Simulation summary

| crystal | system | functional | remark | result |
|---|---|---|---|---|
| bare Nb(110) surface | ordered monolayer of the phosphonic acid C6H7O3P (R-PO(OH)2 → RPO3H* + ½ H2, R = phenyl), 5.21 molecules per nm², 2 per cell | rev-vdW-DF2 | a packing that reacted further is lower, so the layer may not last | mean count of surface attachment bonds 3 per molecule; average adsorbate–substrate bond length d(O–Nb) 2.28 Å |
| bare W(110) surface | ordered monolayer of the carboxylic acid C19H38O2 (R-COOH → RCOO* + ½ H2, R = octadecyl), 4.72 molecules per nm², 1 per cell | rev-vdW-DF2 | a carboxylate has bent over, and binds through its carbon too | mean count of surface attachment bonds 6 per molecule; average adsorbate–substrate bond length d(C–W) 2.46 Å |
| bare Ni(111) surface | ordered monolayer of the carboxylic acid C13H10O2 (R-COOH → RCOO* + ½ H2, R = biphenyl-4-yl), 3.85 molecules per nm², 2 per cell | rev-vdW-DF2 | - | mean count of surface attachment bonds 2 per molecule; average adsorbate–substrate bond length d(O–Ni) 1.92 Å |